First-principles data

HSE06 run on orthorhombic In3AsS2(0 1 0) surface (Immm, No. 71), 11.1 Å film finished: vacuum work function = 3.8 eV
PBEsol run on tetragonal PtCu(0 0 1) surface (I41/amd, No. 141), 20.9 Å film finished: vacuum work function = 5.5 eV
PBEsol run on monoclinic Ta2PtPd4(1 0 0) surface (C2/m, No. 12), 8.9 Å film finished: vacuum work function = 4.6 eV
LDA run on rhombohedral Sr2PtNiO6(11-20) surface (R-3, No. 148), 11.1 Å film finished: vacuum work function = 5.4 eV
r²SCAN run on ordered SnS1.5Te0.5, N replacing S (site 2 of 3) in a sheet, 1 in 18 (remark: doubtful) finished: vacuum work function = 5.8 eV
r2SCAN+SOC run on rhombohedral BaCu2In(11-20) surface (R-3m, No. 166), 6.7 Å film finished: vacuum work function = 3.2 eV
rMS-RPBEl run on SrCa2Al (P4mm), (110) surface, 10.9 Å film finished: vacuum work function = 2.6 eV
EV93 run on hexagonal YNiIn(10-10) surface (P-62m, No. 189), 6.4 Å film finished: vacuum work function = 2.6 eV
r²SCAN run on trigonal Ti3Co2Cu(10-10) surface (P-3m1, No. 164), 14.5 Å film (remark: doubtful) finished: vacuum work function = 3.6 eV
r2SCAN+rVV10 run on trigonal Fe2Co3Ga(10-10) surface (P-3m1, No. 164), 6.9 Å film finished: vacuum work function = 4.5 eV
rVV10 run on HfZrVS6 (Cm), sheet, 2 layers finished: vacuum work function = 6.1 eV
PBEsol run on YRh2Zn2 (P4/mbm), (100) surface, 14.4 Å film finished: vacuum work function = 4.5 eV
PBEsol run on V2MoB4 (Immm), (100) surface, 7.5 Å film finished: vacuum work function = 4.7 eV
r²SCAN run on tetragonal Zr3Fe2Ir(1 1 0) surface (P4/mmm, No. 123), 4.5 Å film finished: vacuum work function = 3.7 eV
HISS run on MoAl2 (Cmcm), (001) surface, 11.0 Å film finished: vacuum work function = 4.0 eV
r²SCAN run on tetragonal CaLa2Pd2(1 0 1) surface (P4/mbm, No. 127), 12.7 Å film finished: vacuum work function = 2.8 eV
HSE06 run on trigonal tin ditelluride(0001) surface (P-3m1, No. 164), 11.4 Å film finished: vacuum work function = 5.1 eV
HSE06 run on HfFe4Ge2 (P42/mnm), (100) surface, 6.9 Å film finished: vacuum work function = 4.6 eV
PBEsol run on orthorhombic ZrTaC2(0 1 0) surface (Pmmn, No. 59), 4.6 Å film finished: vacuum work function = 3.2 eV
HSE06 run on cubic NbCo2Ga(1 1 0) surface (Fm-3m, No. 225), 6.2 Å film (remark: doubtful) finished: vacuum work function = 4.5 eV
HSE06+D3(BJ) run on HfSTe (P2/m), sheet, 1 layer (remark: doubtful) finished: vacuum work function = 4.9 eV
r²SCAN run on trigonal Fe2Co(10-10) surface (P-3m1, No. 164), 6.9 Å film finished: vacuum work function = 4.3 eV
HSE12s+SOC run on Ta2WMn, (100) thin film, about 9 Å thick ({110} on the underlying cubic axes), with Cu for the outermost Mn finished: vacuum work function = 4.7 eV
r²SCAN run on trigonal Zr3C2N(10-10) surface (P-3m1, No. 164), 5.7 Å film finished: vacuum work function = 4.1 eV